DFT results

We ran r²SCAN+rVV10 on the band of the bend of CH bonded to two C and Hf (mixed with the C-C stretch of CH bonded to two C and Hf; the 3rd highest in wavenumber of 6 such; 4 modes per cell) at the reacting site after the step O-H* + HfCp2Cl2 → O-Hf(C5H5)2Cl* + HCl on hydroxylated α-cristobalite SiO₂(101) (single silanols, 4.9 OH/nm²) (A_cell = 1.6 nm²) (remark: not checked against measurements; the product may have lower forms) and found that its IR band intensity per simulation cell (electric field along the surface normal) is 3.8 km/mol.
When the band of the Si-O stretch of O bonded to Ga and Si (mixed with the Ga-O stretch of O bonded to Ga and Si; one mode per cell) at the reacting site before the step O-SiH2(NHtBu)* + H2O → O-SiH2(OH)* + tBuNH2 (earlier: SiH2(NHtBu)2 binds at O-H and loses NHtBu as tBuNH2) on amorphous InGaZnO4 with 6.9 OH per nm² (1.2 nm² cell) is calculated with r²SCAN+rVV10 (remark: not checked against measurements; one small patch, and a learned potential made the glass), the IR band intensity per simulation cell (electric field along the surface normal) is 11 km/mol.
When the band of the antisymmetric Si-N stretch of NH bonded to two Si (mixed with the Si-O stretch of OH bonded to Si; one mode per cell) at the reacting site before the step O-H* + HfCl4 → O-HfCl3* + HCl on β-Si3N4(0001) with 6.0 OH and 6.0 NH per nm² (1.5 nm² cell) is calculated with r²SCAN+rVV10 (remark: not checked against measurements), the IR band intensity per simulation cell (electric field along the surface normal) is 36 km/mol.
When the band of the C-O stretch of CO bonded to Ru (mixed with the C-O stretch of CO bonded to W; 2 modes per cell) at the reacting site after the step W(CO)5* → W(CO)4* + CO* (earlier: W(CO)6 dissociates at its bond to CO) on bare Ru(0001) (1.0 nm² cell) is calculated with rev-vdW-DF2 (remark: not checked against measurements; the product may have lower forms), the IR band intensity per simulation cell (electric field along the surface normal) is 12 km/mol.